Simulation summary

GGA-PBEsol gives an antimony-for-bismuth substitution (Sb_Bi) in A15 Nb3Bi (on 1 of 8 sublattice sites) a mean density of states in a window of roughly ±0.4 eV centred on E_F of 0.666 states/eV per atom.
rVV10 predicts that a bromine-for-sulfur substitution (Br_S) (site 7 of 8) in trigonal Hf1 Nb1 S8 Sn2 in P3m1, #156 (on 1 of 24 sublattice sites) (remark: doubtful: the cells may differ in a second way, such as a distortion that only some of them made, so their differences needn't come from the stated change) has a mean density of states in a window of roughly ±0.4 eV centred on E_F of 0.318 states/eV per atom.
HSE gives V substituting for Te in Ag2TeSe4 in Pbam (1 in 4) a mean density of states in a window of roughly ±0.4 eV centred on E_F of 0.240 states/eV per atom, a spin polarization near the Fermi level of 14.16 %, a total spin magnetic moment of the cell of 1.277 μ_B and a maximum site-projected spin moment of 1.910 μ_B.
GGA-PBEsol predicts that Be substituting for Mn in MnCo2Ge in Fm-3m (1 in 8) has a mean density of states in a window of roughly ±0.4 eV centred on E_F of 0.426 states/eV per atom, a spin polarization near the Fermi level of 57.85 %, a total spin magnetic moment of the cell of 35.02 μ_B and a maximum site-projected spin moment of 2.941 μ_B.
r²SCAN gives Mn substituting for Rh in RuRhCo in P3m1 (1 in 9) a mean density of states in a window of roughly ±0.4 eV centred on E_F of 1.129 states/eV per atom, a spin polarization near the Fermi level of -13.80 % and a maximum site-projected spin moment of 3.510 μ_B.
r²SCAN predicts that a tungsten-for-copper substitution (W_Cu) (site 2 of 2) in famatinite-type Cu3AsSe4 (on 1 of 12 sublattice sites) has a mean density of states in a window of roughly ±0.4 eV centred on E_F of 0.381 states/eV per atom.
LDA+U predicts that delafossite PdCoO2 in R-3m, #166 has a mean density of states in a window of roughly ±0.4 eV centred on E_F of 0.211 states/eV per atom.
LAK gives cubic C4 Ta1 Ti3 in Pm-3m, #221 a mean density of states in a window of roughly ±0.4 eV centred on E_F of 0.224 states/eV per atom.
r²SCAN gives tetragonal Ni1 Pt2 Y3 in P4/mmm, #123 a mean density of states in a window of roughly ±0.4 eV centred on E_F of 0.551 states/eV per atom.
optPBE-vdW gives a boron-for-nitrogen substitution (B_N) in hexagonal N1 Zn1 Zr2 in P6_3/mmc, #194 (dopant: B, 5.56%) a mean density of states in a window of roughly ±0.4 eV centred on E_F of 0.584 states/eV per atom.
r²SCAN gives an indium-for-tin substitution (In_Sn) in cubic Ca6 N1 S1 Sn2 in Fm-3m, #225 (on 1 of 8 sublattice sites) a mean density of states in a window of roughly ±0.4 eV centred on E_F of 0.463 states/eV per atom.
r²SCAN predicts that ZrMnFeP2 in I-4m2 has a mean density of states in a window of roughly ±0.4 eV centred on E_F of 0.567 states/eV per atom.